First-principles data

ωB97M-V//ωB97X-D3(BJ) run on gaseous TeCl(SMe), name: chloro(methanethiolato)tellurium finished: contribution of tellurium 5p atomic orbitals to the molecular orbital that loses an electron on vertical ionization = 80 %, contribution of chlorine 3p atomic orbitals to the molecular orbital that loses an electron on vertical ionization = 12 %, root-mean-square orbital radius r_rms of the electron removed by vertical ionization = 1.8 Å
ωB97M-V//ωB97X-D3(BJ) run on gaseous Te(vinyl)2, name: divinyltellurium finished: contribution of tellurium 5p atomic orbitals to the molecular orbital that loses an electron on vertical ionization = 80 %, contribution of carbon 2p atomic orbitals to the molecular orbital that loses an electron on vertical ionization = 18 %, root-mean-square orbital radius r_rms of the electron removed by vertical ionization = 1.9 Å